We ran MS0 on VRu2Ga [Pm-3m] and found that its total energy with respect to the Fm-3m-ordered phase is 61.28 meV/atom.

When AgSbH6 [P4/mmm, tetragonal] (P4/mmm configuration, 33% heteroatomic pairs) is calculated with LDA (remark: doubtful: it includes the strain energy of another functional's geometry), the total energy with respect to the Fm-3m-ordered phase is 63.44 meV/atom.

We ran PET-OMat-S (machine-learned potential) on NbCo2Ag [P4/mmm, tetragonal] (P4/mmm configuration, 33% heteroatomic pairs) and found that its total energy with respect to the Fm-3m-ordered phase is -59.06 meV/atom.

When Co2FeSi [Pm-3m] is calculated with r²SCAN (remark: doubtful: it includes the strain energy of another functional's geometry), the total energy with respect to the Fm-3m-ordered phase is 85.40 meV/atom.